[GGA-PBEsol] SrAg2SiS4 [I222, #23], in the BaAg2SiS4 lattice (remark: doubtful): static dielectric constant = 17.0
[GGA-PBEsol] LaHfNbO6 [P-31c, #163], ε_biax = +0.5% in the (0001) plane: static dielectric constant = 30.9
[GGA-PBEsol] Cs2Li2SnO4 [C2/m, #12], in the Rb2Li2SnO4 lattice: static dielectric constant = 10.9
[r²SCAN] YSc2In2N5 [Cm, #8], ε_biax = +4.5% in the (001) plane: static dielectric constant = 131.7